Computed values

compound  symmetry  theory  result
CaWO4  P2/c  the Bethe-Salpeter equation (on r2SCAN's bands)  BSE-calculated electron–hole binding energy of the lowest-lying spin-singlet exciton 1.497 eV; energy of the first bright exciton relative to the lowest singlet exciton 621 meV; energy spacing from the lowest singlet exciton (S1) to the first nondark one 0.000 meV; first bright exciton's total oscillator strength 0.78 per nm³; first bright exciton's oscillator strength in its most strongly absorbed polarisation 2.3 per nm³; exciton singlet–triplet splitting 241.5 meV
Mg3ScO3N  P4/nmm  HSE06  volume per atom 9.9 Å3/atom
CePtSn  F-43m  HSE06  calculated bandgap energy 0.72 eV
NaTa(BO3)2  R-3  HSE06, on the structure from r2SCAN  electronic contribution to the relative permittivity at the HSE06 level 3.15
AgCdGaTe3  Cm  HSE06+D3  calculated bandgap energy 0.84 eV
SbTeBr  Pnma  r2SCAN  optical dielectric constant 9.43
LiCaAuSn  F-43m  r2SCAN  density ρ 7.38 g/cm^3; energy relative to competing phases 25 meV/atom; energy of cohesion 3.25 eV/atom; DOS at EF 0.10 per eV per atom
NbPdSi  Pnma  PBE, from the Fermi surface  average Drude plasma frequency 2.66 eV